Simulation summary

Task: estimate the transition-state theory on r²SCAN+rVV10 (no better than guessing on published processes) result for the initial uptake of MoCl5 after the inhibitor (dimethylamino)trimethylsilane (100 Pa; a full layer wherever it stays) on clean (0001) surface of cobalt in comparison with amorphous SiO₂ bearing 4.1 OH per square nanometer (at 10 Pa precursor) (remark: this method missed its lab check on sticking probabilities; first steps on ideal surfaces, not a film's selectivity; one patch of a glass that a learned potential made; the slab has a lower form; this approach missed its lab check on selectivity; uptake on Co(0001) is rough).
Answer: decadic logarithm of the uptake rate ratio r(Co(0001))/r(SiO₂) at 250 °C 16.2